Simulation summary

Calculations on cubic KPCl$_6$ in F-43m with r²SCAN+rVV10 shifted to the HSE06 gap yield a direct contribution to the absorption coefficient at 589 nm of 0.00 per μm and a theoretical maximum power conversion efficiency of a 0.5 μm thick solar cell from direct absorption of 1.2 %.

With r²SCAN shifted to the HSE06 gap, we obtain for cubic AlOsNbMg in F-43m a direct contribution to the absorption coefficient at 589 nm of 79 per μm and a theoretical maximum power conversion efficiency of a 0.5 μm thick solar cell from direct absorption of 11.0 %.

Calculations on CsCl-type BaTe with r²SCAN+rVV10 shifted to the HSE06 gap yield a direct contribution to the absorption coefficient at 589 nm of 9.1 per μm and a theoretical maximum power conversion efficiency of a 0.5 μm thick solar cell from direct absorption of 22.6 %.

With r²SCAN shifted to the HSE06 gap, we obtain for cubic ZnSi$_{23}$ in Pm-3n a direct contribution to the absorption coefficient at 589 nm of 6.6 per μm and a theoretical maximum power conversion efficiency of a 0.5 μm thick solar cell from direct absorption of 31.8 %.

With r²SCAN+rVV10 shifted to the HSE06 gap, we obtain for cubic Th$_6$CoCl$_{15}$ in Im-3m a direct contribution to the absorption coefficient at 589 nm of 12 per μm and a theoretical maximum power conversion efficiency of a 0.5 μm thick solar cell from direct absorption of 32.9 %.

Calculations on NaCaHgBi in F-43m with r²SCAN+rVV10 shifted to the HSE06 gap yield a direct contribution to the absorption coefficient at 589 nm of 98 per μm and a theoretical maximum power conversion efficiency of a 0.5 μm thick solar cell from direct absorption of 5.3 %.

Calculations on cubic Cs$_2$PoBr$_6$ in Fm-3m with r²SCAN shifted to the HSE06 gap + SOC yield a direct contribution to the absorption coefficient at 589 nm of 0.00 per μm and a theoretical maximum power conversion efficiency of a 0.5 μm thick solar cell from direct absorption of 10.5 %.

Calculations on BaU2N4 in Fd-3m with r²SCAN shifted to the HSE06 gap yield a direct contribution to the absorption coefficient at 589 nm of 0.00 per μm and a theoretical maximum power conversion efficiency of a 0.5 μm thick solar cell from direct absorption of 12.2 %.

With r²SCAN shifted to the HSE06 gap, we obtain for FeSi-type RuSi a direct contribution to the absorption coefficient at 589 nm of 33 per μm and a theoretical maximum power conversion efficiency of a 0.5 μm thick solar cell from direct absorption of 22.4 %.

With r²SCAN shifted to the HSE06 gap, we obtain for cubic RuScSr$_2$O$_6$ in Fm-3m a direct contribution to the absorption coefficient at 589 nm of 0.00 per μm and a theoretical maximum power conversion efficiency of a 0.5 μm thick solar cell from direct absorption of 6.0 %.

With r²SCAN+U shifted to the HSE06 gap, we obtain for BaSrCrSnO6 in F-43m a direct contribution to the absorption coefficient at 589 nm of 0.00 per μm and a theoretical maximum power conversion efficiency of a 0.5 μm thick solar cell from direct absorption of 15.6 %.

Calculations on cubic CuCa$_2$LiH$_6$ in Fm-3m with r²SCAN shifted to the HSE06 gap yield a direct contribution to the absorption coefficient at 589 nm of 4.1 per μm and a theoretical maximum power conversion efficiency of a 0.5 μm thick solar cell from direct absorption of 13.9 %.

Calculations on cubic TaAgBa$_2$O$_6$ in Fm-3m with r²SCAN shifted to the HSE06 gap yield a direct contribution to the absorption coefficient at 589 nm of 120 per μm and a theoretical maximum power conversion efficiency of a 0.5 μm thick solar cell from direct absorption of 26.1 %.

Calculations on HgCo2S4 in Fd-3m with r²SCAN shifted to the HSE06 gap yield a direct contribution to the absorption coefficient at 589 nm of 3.6 per μm and a theoretical maximum power conversion efficiency of a 0.5 μm thick solar cell from direct absorption of 14.3 %.

With r²SCAN shifted to the HSE06 gap + SOC, we obtain for cubic SnU$_3$Rb$_4$O$_{12}$ in Im-3m a direct contribution to the absorption coefficient at 589 nm of 0.00 per μm and a theoretical maximum power conversion efficiency of a 0.5 μm thick solar cell from direct absorption of 12.7 %.

Calculations on orthorhombic TiLiCs$_2$Cl$_6$ in Immm with r²SCAN+U+rVV10 shifted to the HSE06 gap yield a direct contribution to the absorption coefficient at 589 nm of 0.00 per μm and a theoretical maximum power conversion efficiency of a 0.5 μm thick solar cell from direct absorption of 1.6 %.

With r²SCAN shifted to the HSE06 gap, we obtain for Rb2KIrO6 in Fm-3m, No. 225 a direct contribution to the absorption coefficient at 589 nm of 2.2 per μm and a theoretical maximum power conversion efficiency of a 0.5 μm thick solar cell from direct absorption of 21.5 %.

With r²SCAN+U+rVV10 shifted to the HSE06 gap, we obtain for vacancy-ordered double perovskite Rb2MoBr6 a direct contribution to the absorption coefficient at 589 nm of 9.1 per μm and a theoretical maximum power conversion efficiency of a 0.5 μm thick solar cell from direct absorption of 15.9 %.

Calculations on cubic Rb$_3$HPo in Pm-3m with r²SCAN shifted to the HSE06 gap + SOC yield a direct contribution to the absorption coefficient at 589 nm of 0.00 per μm and a theoretical maximum power conversion efficiency of a 0.5 μm thick solar cell from direct absorption of 15.1 %.

With r²SCAN shifted to the HSE06 gap + SOC, we obtain for cubic Bi$_4$Ni$_3$Zr$_3$ in I-43d a direct contribution to the absorption coefficient at 589 nm of 79 per μm and a theoretical maximum power conversion efficiency of a 0.5 μm thick solar cell from direct absorption of 12.3 %.

Calculations on cubic PbCs$_2$GeBr$_6$ in Fm-3m with r²SCAN shifted to the HSE06 gap + SOC yield a direct contribution to the absorption coefficient at 589 nm of 9.8 per μm and a theoretical maximum power conversion efficiency of a 0.5 μm thick solar cell from direct absorption of 20.0 %.

Calculations on cubic Pa$_6$NCl$_{15}$ in Im-3m with r²SCAN+rVV10 shifted to the HSE06 gap yield a direct contribution to the absorption coefficient at 589 nm of 20 per μm and a theoretical maximum power conversion efficiency of a 0.5 μm thick solar cell from direct absorption of 24.9 %.

Calculations on alpha-SnCsI$_3$ with r²SCAN+rVV10 shifted to the HSE06 gap yield a direct contribution to the absorption coefficient at 589 nm of 27 per μm and a theoretical maximum power conversion efficiency of a 0.5 μm thick solar cell from direct absorption of 13.8 %.

With r²SCAN shifted to the HSE06 gap, we obtain for cubic CdNiCs$_2$H$_6$ in Fm-3m a direct contribution to the absorption coefficient at 589 nm of 0.00 per μm and a theoretical maximum power conversion efficiency of a 0.5 μm thick solar cell from direct absorption of 15.3 %.